Calculated properties

Task: estimate the HSEsol result for ZnPdNiIn (F-43m).
Answer: atomic volume 14 Å3/atom

Q: What does Tersoff (force field) give for SiGe (Imm2) (-2.4% biaxial strain parallel to (001))?
A: The lowest zone-center optical phonon frequency (negative if imaginary) is 186.6 cm⁻¹.

Q: What does PET-OMAD-S (machine-learned potential) give for CuHf3N4 (Pm-3m)?
A: The atomic volume is 11 Å3/atom.

Q: What does mBEEF give for Mn2Ge (I4/mmm)?
A: The density of states within about 0.4 eV of the Fermi energy is 0.713 states/eV per atom, the spin polarization P close to the Fermi level is 15.70 % and the largest local spin magnetic moment μ_spin is 3.081 μ_B.

Q: What does r²SCAN give for Mg3HgS4 (Cmmm) (+3.6% [100]/[010] shear strain)?
A: The total energy per atom referenced to zero strain is 3.511 meV per atom and the shear stress is 1.676 GPa.

Q: What does SevenNet-0 (machine-learned potential) give for iron digermanide (P4_2/mnm)?
A: The lowest zone-center optical phonon frequency (negative if imaginary) is -60.93 cm⁻¹.

Q: What does GGA-PBEsol give for Y4Al3GaO12 (P-1)?
A: The hole effective mass (harmonic mean over directions) is 1.109 m_e, the polycrystalline shear modulus in the Voigt-Reuss-Hill approximation is 109.0 GPa, the aggregate Young's modulus Y (VRH) is 277.1 GPa, the maximum zone-centre phonon frequency ω_max of the modelled cell is 701.2 cm⁻¹, the enthalpy of mixing ΔH_mix from the Pnma end members YGaO3 and YAlO3 is 4.389 meV per atom and the VRH Poisson's ratio is 0.271.

Task: estimate the PET-MAD-S 1.6 (machine-learned potential) result for Ca2HgZnSe4 (R3m) (remark: without LO-TO splitting).
Answer: highest-frequency Γ mode without LO–TO splitting 266 cm⁻¹